AuAgCa$_2$P$_2$ [C2/m] by hybrid DFT (HSE06) → E$_f$ -0.87 eV/atom
AlGa$_2$AsS$_3$ [Cm] by DFT (LDA) → E$_f$ -0.76 eV/atom
Pd$_2$V$_3$ [I4/mmm] by DFT (r2SCAN) → E$_f$ -0.23 eV/atom
CdSrRb$_2$As$_2$ [P$\bar{4}$m2] by DFT-PBEsol → E$_f$ -0.61 eV/atom
Al$_2$GaBAs$_4$ [Pmm2] by BEEF-vdW → E$_f$ -0.21 eV/atom
SiGe [Iba2] by DFT-PBEsol → E$_f$ 0.13 eV/atom
PdP2S6 [Pmna] by WC (remark: doubtful: it includes the strain energy of another functional's geometry) → E$_f$ -0.19 eV/atom
AlB$_3$NAs$_3$ [Pm] by DFT-PBEsol → E$_f$ 0.19 eV/atom
AgInGa4TeS3Se4 [Cm] by DFT-PBEsol → E$_f$ -0.50 eV/atom
Sn$_2$HfC$_3$ [P3m1] by RPA@r2SCAN → E$_f$ 0.32 eV/atom
Mg$_5$S$_4$Te [I$\bar{4}$] by OFR2 (remark: doubtful: it includes the strain energy of another functional's geometry) → E$_f$ -1.37 eV/atom
Bi$_2$ZrSrO$_8$ [C2/m] by r2SCAN+D3(BJ)-ATM → E$_f$ -1.98 eV/atom
Pb2Zn3S3Te2 [R3m] by r2SCAN+SOC (remark: doubtful: it includes the strain energy of another functional's geometry) → E$_f$ -0.52 eV/atom
ZnPd$_2$Ti$_3$ [P4mm] by DFT-PBEsol → E$_f$ -0.46 eV/atom
YBO$_2$Se [Cmc2$_1$] by r2SCAN+D3(BJ) → E$_f$ -2.72 eV/atom
IrCuZnAl [I-4m2] by RPA@r2SCAN → E$_f$ -0.40 eV/atom
CdAg$_2$SiSSe$_3$ [Cm] by PET-OMat-S (machine-learned potential) → E$_f$ -0.38 eV/atom
HfCu$_2$Br$_6$ [R$\bar{3}$] by SCAN (remark: doubtful: it includes the strain energy of another functional's geometry) → E$_f$ -1.11 eV/atom
Zn$_2$Hg$_2$MgTe$_5$ [Imm2] by PET-OMAD-S (machine-learned potential) → E$_f$ -0.37 eV/atom
GaAlPt$_5$ [P4/mmm] by PET-OMat-S (machine-learned potential) → E$_f$ -0.55 eV/atom
PbMgF$_6$ [R$\bar{3}$] by PBEsol+D3 → E$_f$ -2.60 eV/atom
ZnCu$_2$Mg$_3$O$_6$ [Pm] by DFT (LDA) (remark: doubtful: it includes the strain energy of another functional's geometry) → E$_f$ -1.98 eV/atom
VNbTa$_2$S$_8$ [Pmm2] by r2SCAN+rVV10 → E$_f$ -1.25 eV/atom
GaHgPdBa [R3m] by DFT-PBEsol → E$_f$ -0.52 eV/atom
Sn2Ge3Si3 [Cm] by SG4 → E$_f$ 0.07 eV/atom
HgZnTe2 [R3m] by r2SCAN+D3(BJ)-ATM → E$_f$ -0.34 eV/atom
CaZnSi3 [I4mm] by WC → E$_f$ -0.20 eV/atom
MoWV$_6$ [Amm2] by MACE-MPA-0 (machine-learned potential) → E$_f$ -0.06 eV/atom
Ge2PN3 [P21] by SCAN+rVV10 (remark: doubtful: it includes the strain energy of another functional's geometry) → E$_f$ 0.27 eV/atom
IrRu$_2$ [P$\bar{6}$m2] by PET-OMat-S (machine-learned potential) → E$_f$ -0.03 eV/atom
CaYPS [R3m] by DFT-PBEsol → E$_f$ -1.87 eV/atom
TaNa$_2$CsS$_4$ [I$\bar{4}$2m] by DFT (r2SCAN) → E$_f$ -1.42 eV/atom